Computed values

According to transition-state theory on rev-vdW-DF2//r²SCAN+rVV10 (no better than guessing on published processes), the initial uptake of MoCl5 after the inhibitor trimethoxy(propyl)silane (100 Pa; a layer with a one-molecule gap in each cell wherever it stays) on clean C54 TiSi₂(001) versus amorphous SiO₂ with 4.1 OH groups per nm² (precursor partial pressure 10 Pa) (remark: this method missed its lab check on sticking probabilities; first steps on ideal surfaces, not a film's selectivity; one patch of a glass that a learned potential made; the slab has a lower form; this approach missed its lab check on selectivity; uptake on SiO2 may be too low; uptake on TiSi2(001) is rough) has a decades of uptake selectivity, TiSi₂(001) over SiO₂, at 250 °C of 2.0, a decades of uptake selectivity, TiSi₂(001) over SiO₂, at 400 °C of 2.5 and a decades of uptake selectivity, TiSi₂(001) over SiO₂, at 550 °C of 2.8.